First-principles data

When interstitial H near the interface of HfO2 on Ge(001) (3.8 Å into the amorphous HfO2 from interface 1, the upper (001) face of Ge against HfO2, bonded to 1 O at charge +1, bonded to 3 Hf at charge -1) is calculated with DFT-HSE06 (remark: one site in one model; a metastable level; includes a wider rearrangement of the stack; its rebonding leaves an atom further out short of a bond; this method missed its lab check; includes rebonding), the vertical transition level relative to the Ge valence band maximum, q = 0 → -1 is 0.38 eV, the Franck-Condon relaxation energy in charge state -1 after the vertical transition from 0 is 0.29 eV and the 1D configuration coordinate offset ΔQ, charge states 0/-1 is 4.1 amu^½ Å. When H_i close to the Ge(001)–Al$_{2}$O$_{3}$ boundary (6.8 Å inside the Ge at interface 2, the lower (001) face against Al$_{2}$O$_{3}$, bonds to 2 Ge in the +1 charge state and to 1 Ge in the -1 charge state) is calculated with DFT-HSE06 (remark: one site in one model; a metastable level; not converged with the cell's size; this method missed its lab check), the vertical transition level relative to the Ge valence band maximum, q = +1 → 0 is 0.50 eV, the Franck-Condon relaxation energy in charge state 0 after the vertical transition from +1 is 0.07 eV, the vertical transition level relative to the Ge valence band maximum, q = 0 → +1 is 0.36 eV, the Franck-Condon relaxation energy in charge state +1 after the vertical transition from 0 is 0.07 eV and the 1D configuration coordinate offset ΔQ, charge states +1/0 is 1.6 amu^½ Å.